Formula & Space group & System & Theory & Result \\
\hline
Zr$_{2}$TiC$_{3}$(11$\bar{2}$2) slab & P$\bar{3}$m1, no. 164 & - & the study of adsorption in the RPA (on RPBE's orbitals and structures) & RPA site-preference energy of CO (top minus best other site) 0.11 eV \\
Pd$_{5}$AuIn$_{3}$(10$\bar{1}$0) slab & P6$_{3}$/mcm, no. 193 & - & the study of adsorption in the RPA (on RPBE's orbitals and structures) & RPA site-preference energy of CO (top minus best other site) 0.15 eV; energy of on-top H relative to its most favourable other adsorption site in the random phase approximation 0.68 eV \\
MoRu$_{2}$(20$\bar{1}$) slab & C2/m, no. 12 & - & the study of adsorption in the RPA (on RPBE's orbitals and structures) & RPA site-preference energy of CO (top minus best other site) -0.15 eV \\
Cu$_{7}$As(0001) slab & P$\bar{6}$m2, no. 187 & sites: 2 & the study of adsorption in the RPA (on RPBE's orbitals and structures) & RPA site-preference energy of CO (top minus best other site) -0.07 eV \\
B2 RuAl & Pm-3m & (110) surface & the study of adsorption in the RPA (on RPBE's orbitals and structures) & RPA site-preference energy of CO (top minus best other site) -0.46 eV \\
L12 PdCu3 & Pm-3m & (111) surface & the study of adsorption in the RPA (on RPBE's orbitals and structures) & RPA site-preference energy of CO (top minus best other site) -0.27 eV; energy of on-top H relative to its most favourable other adsorption site in the random phase approximation 0.55 eV \\
Sm2Ir2Ge & Immm & (112) surface & the study of adsorption in the RPA (on RPBE's orbitals and structures) & RPA site-preference energy of CO (top minus best other site) 0.27 eV \\
Ir2B & P63/mmc & (0001) surface & the study of adsorption in the RPA (on RPBE's orbitals and structures) & RPA site-preference energy of CO (top minus best other site) -0.58 eV \\